Computed values

formula & space group & system & method & remark & result \\
\hline
ReO3-type aluminum fluoride & - & neutral point defect F$_{i}$, 32-atom supercell & GGA-PBEsol & - & net spin moment of the cell 1 μB; largest spin moment on one atom 0.703 μB \\
α-cristobalite silica & - & point defect Ga$_{Si}$, substitution level 1/8 & GGA-PBE & - & net spin moment of the cell 1 μB; largest spin moment on one atom 0.086 μB \\
GaAl5N6 & P3m1 & Si substituting for Al (site 3 of 5), 5% Si & GGA-PBEsol & doubtful & net spin moment of the cell 0.184 μB; largest spin moment on one atom 0.010 μB \\
cubic tungsten trioxide & - & neutral point defect V$_{W}$, 32-atom supercell & GGA-PBE & - & net spin moment of the cell 6 μB; largest spin moment on one atom 0.800 μB \\
beta-silicon nitride & - & neutral point defect V$_{Si}$, 42-atom supercell & GGA-PBE & doubtful: the moment doesn't fit the electron count, so bands are partly filled on this k-mesh & net spin moment of the cell 3.788 μB; largest spin moment on one atom 0.651 μB \\
In2GaAl2As5 & Cm & Si substituting for As (next to 1 Al and 3 In), 1 in 15 & GGA-PBE & doubtful & net spin moment of the cell 0.100 μB; largest spin moment on one atom 0.008 μB \\
W$_2$Mo$_2$SSe$_7$ & Cm, no. 8 & vanadium substitutional on Mo (site 2 of 2), doped with 25% vanadium & PBE+D3(BJ) & doubtful: the moment doesn't fit the electron count, so bands are partly filled on this k-mesh & net spin moment of the cell 0.688 μB; largest spin moment on one atom 0.242 μB \\
KNaSe & F-43m & Sb substituting for Se, 1 in 8 & GGA-PBE & - & net spin moment of the cell 1 μB; largest spin moment on one atom 0.909 μB \\
WMoS$_4$ & P$\bar{3}$m1, no. 164 & neutral point defect V$_{Mo}$, 48-atom supercell & HSE & doubtful: the moment doesn't fit the electron count, so bands are partly filled on this k-mesh & net spin moment of the cell 1.616 μB; largest spin moment on one atom 0.155 μB \\
Sb$_2$Te$_3$ (antimony telluride) & - & neutral point defect Sb$_{Te}$ (3-fold site) in a sheet, 35-atom supercell & HSE & doubtful & net spin moment of the cell 1 μB \\
MoSTe & P3m1, no. 156 & neutral point defect V$_{S}$ (site 3 of 4), 36-atom supercell & r²SCAN+rVV10 & - & net spin moment of the cell 2.029 μB; largest spin moment on one atom 0.464 μB \\
Ga$_5$AlP$_6$ & P3m1, no. 156 & point defect Sn$_{Ga}$ (site 3 of 5), doped with 20% tin & GGA-PBE & doubtful: the moment doesn't fit the electron count, so bands are partly filled on this k-mesh & net spin moment of the cell 0.654 μB; largest spin moment on one atom 0.117 μB \\
In$_5$GaN$_6$ & P31m, no. 157 & point defect Hg$_{In}$ (site 2 of 2), substitution level 1/15 & r²SCAN & doubtful: the moment doesn't fit the electron count, so bands are partly filled on this k-mesh & net spin moment of the cell 0.778 μB; largest spin moment on one atom 0.097 μB \\
Li$_3$Sb (lithium antimonide) & Fm$\bar{3}$m, no. 225 & neutral point defect H$_{i}$, 32-atom supercell & GGA-PBEsol & doubtful & net spin moment of the cell 0.093 μB; largest spin moment on one atom 0.012 μB \\
TeO$_2$ (tellurium dioxide) & P4$_3$2$_1$2, no. 96 & point defect N$_{O}$, substitution level 1/16 & GGA-PBE & - & net spin moment of the cell 1 μB; largest spin moment on one atom 0.353 μB \\
CdZn$_3$S$_4$ & P$\bar{4}$3m, no. 215 & point defect Bi$_{Cd}$, substitution level 1/4 & GGA-PBEsol & doubtful: the moment doesn't fit the electron count, so bands are partly filled on this k-mesh & net spin moment of the cell 0.751 μB; largest spin moment on one atom 0.147 μB \\